DFT results

AgAu₂F₈ [No. 5] was studied in DFT-r2SCAN, where its nearest-neighbour bond length d(Au–F) equals 1.91 Å and its nearest-neighbour bond length d(Ag–F) equals 2.17 Å. Within DFT-r2SCAN, AuGeTe [No. 29] is found to have a nearest-neighbour bond length d(Au–Ge) of 2.59 Å and a nearest-neighbour bond length d(Ge–Te) of 2.72 Å. Within r²SCAN+rVV10, HgPSeS2 [P-1] is found to have a nearest-neighbour bond length d(P–S) of 1.97 Å, a nearest-neighbour bond length d(P–Se) of 2.23 Å and a nearest-neighbour bond length d(Hg–S) of 2.45 Å. MgNiRhIn [No. 216] was studied in DFT-r2SCAN, where its nearest-neighbour bond length d(Mg–Ni) equals 2.69 Å, its nearest-neighbour bond length d(Mg–Rh) equals 2.69 Å and its nearest-neighbour bond length d(Ni–In) equals 2.69 Å. ReMnIr₆ [No. 123] was studied in DFT-r2SCAN, where its distance between nearest iridium atoms equals 2.69 Å, its nearest-neighbour bond length d(Re–Ir) equals 2.69 Å and its nearest-neighbour bond length d(Mn–Ir) equals 2.71 Å. Within r²SCAN+rVV10, Cs₂Zn₅(HPO₄)₆·4H₂O [No. 2] is found to have a nearest-neighbour bond length d(H–O) of 0.97 Å, a nearest-neighbour bond length d(P–O) of 1.50 Å, a nearest-neighbour bond length d(Zn–O) of 1.92 Å and a nearest-neighbour bond length d(Cs–O) of 3.04 Å. Within DFT-r2SCAN, Ba₂PtAu₃In₄ [No. 115] is found to have a nearest-neighbour bond length d(Au–In) of 2.74 Å, a nearest-neighbour bond length d(Pt–In) of 2.74 Å and a nearest-neighbour bond length d(Ba–Pt) of 3.58 Å. Within DFT-r2SCAN, Mg₃Au₅ [No. 65] is found to have a nearest-neighbour bond length d(Mg–Au) of 2.70 Å and a distance between nearest gold atoms of 2.82 Å. ordered Y₃AuTe₀.₅Se₁.₅ [No. 12] was studied in r²SCAN+rVV10, where its nearest-neighbour bond length d(Y–Se) equals 2.84 Å, its nearest-neighbour bond length d(Y–Au) equals 2.89 Å and its nearest-neighbour bond length d(Y–Te) equals 3.03 Å. Cu₂BCl₆ [No. 72] was studied in r²SCAN+U+rVV10, where its nearest-neighbour bond length d(B–Cl) equals 1.86 Å and its nearest-neighbour bond length d(Cu–Cl) equals 2.19 Å. Within DFT-r2SCAN, Co7Ir3 [C2/m] is found to have a nearest-neighbour bond length d(Co–Ir) of 2.53 Å and a distance between nearest cobalt atoms of 2.54 Å. Within DFT-r2SCAN, Pd₄Ag₃Sn [No. 139] is found to have a nearest-neighbour bond length d(Pd–Ag) of 2.75 Å and a nearest-neighbour bond length d(Pd–Sn) of 2.75 Å. Hf₂Fe₃Ga₄ [No. 69] was studied in DFT-r2SCAN, where its distance between nearest iron atoms equals 2.50 Å, its distance between nearest gallium atoms equals 2.50 Å and its nearest-neighbour bond length d(Hf–Ga) equals 2.93 Å. Within DFT-r2SCAN, La₄ZnGaO [No. 63] is found to have a nearest-neighbour bond length d(La–O) of 2.52 Å, a nearest-neighbour bond length d(La–Zn) of 2.94 Å and a nearest-neighbour bond length d(La–Ga) of 2.99 Å. Within DFT-r2SCAN, LaTiNbO₆ [No. 33] is found to have a nearest-neighbour bond length d(Ti–O) of 1.86 Å, a nearest-neighbour bond length d(Nb–O) of 1.87 Å and a nearest-neighbour bond length d(La–O) of 2.47 Å. Sc6PoO12 [R-3] was studied in DFT-r2SCAN, where its nearest-neighbour bond length d(Po–O) equals 2.03 Å and its nearest-neighbour bond length d(Sc–O) equals 2.05 Å. Within DFT-r2SCAN, Rb3AgCu2F9 [P-3m1] is found to have a nearest-neighbour bond length d(Cu–F) of 1.95 Å, a nearest-neighbour bond length d(Ag–F) of 2.29 Å and a nearest-neighbour bond length d(Rb–F) of 2.90 Å. CsPaAs₂ [No. 166] was studied in r²SCAN+rVV10, where its nearest-neighbour bond length d(Pa–As) equals 2.85 Å and its nearest-neighbour bond length d(Cs–As) equals 3.67 Å. Within DFT-r2SCAN, ZrSb(PO4)3 [R3c] is found to have a nearest-neighbour bond length d(P–O) of 1.50 Å, a nearest-neighbour bond length d(Sb–O) of 1.95 Å and a nearest-neighbour bond length d(Zr–O) of 2.05 Å. PdF₃ [No. 150] was studied in DFT-r2SCAN, where its nearest-neighbour bond length d(Pd–F) equals 1.95 Å. Ca₃Ag₈Al [No. 160] was studied in DFT-r2SCAN, where its distance between nearest silver atoms equals 2.79 Å, its nearest-neighbour bond length d(Ag–Al) equals 3.09 Å and its nearest-neighbour bond length d(Ca–Ag) equals 3.14 Å. Co₂Ni [No. 62] was studied in DFT-r2SCAN, where its distance between nearest cobalt atoms equals 2.45 Å and its distance between nearest nickel atoms equals 2.45 Å. VNi₂Pt [No. 139] was studied in DFT-r2SCAN, where its distance between nearest nickel atoms equals 2.58 Å and its nearest-neighbour bond length d(V–Pt) equals 2.58 Å. Within DFT-r2SCAN, YPt₂In [No. 38] is found to have a distance between nearest platinum atoms of 2.74 Å, a nearest-neighbour bond length d(Pt–In) of 2.75 Å and a nearest-neighbour bond length d(Y–Pt) of 2.79 Å. Mg₃CoAl₃Ge₂ [No. 189] was studied in DFT-r2SCAN, where its nearest-neighbour bond length d(Co–Al) equals 2.43 Å, its nearest-neighbour bond length d(Mg–Co) equals 2.67 Å and its nearest-neighbour bond length d(Al–Ge) equals 2.72 Å. Rb₅O₂Cl [No. 140] was studied in r²SCAN+rVV10, where its nearest-neighbour bond length d(Rb–O) equals 2.67 Å and its nearest-neighbour bond length d(Rb–Cl) equals 3.39 Å. NaTlAg₂Cl₆ [No. 146] was studied in r²SCAN+rVV10, where its nearest-neighbour bond length d(Tl–Cl) equals 2.60 Å, its nearest-neighbour bond length d(Ag–Cl) equals 2.63 Å and its nearest-neighbour bond length d(Na–Cl) equals 2.71 Å. Within DFT-r2SCAN, KIr₂F₁₁ [No. 140] is found to have a nearest-neighbour bond length d(Ir–F) of 1.85 Å and a nearest-neighbour bond length d(K–F) of 2.75 Å. Within r²SCAN+rVV10, Zn₂(BO₃)(OH)·H₂O [No. 1] is found to have a nearest-neighbour bond length d(H–O) of 0.97 Å, a nearest-neighbour bond length d(B–O) of 1.37 Å and a nearest-neighbour bond length d(Zn–O) of 1.91 Å. RbPb₂LaBr₈ [No. 10] was studied in r²SCAN+rVV10, where its nearest-neighbour bond length d(La–Br) equals 2.93 Å, its nearest-neighbour bond length d(Pb–Br) equals 2.95 Å and its nearest-neighbour bond length d(Rb–Br) equals 3.30 Å. Within DFT-r2SCAN, MnAgZn₆ [No. 123] is found to have a nearest-neighbour bond length d(Mn–Zn) of 2.66 Å, a distance between nearest zinc atoms of 2.66 Å and a nearest-neighbour bond length d(Ag–Zn) of 2.73 Å. Within r²SCAN+rVV10, (H3O)F [Pnma] is found to have a nearest-neighbour bond length d(O–H) of 1.03 Å and a nearest-neighbour bond length d(H–F) of 1.42 Å.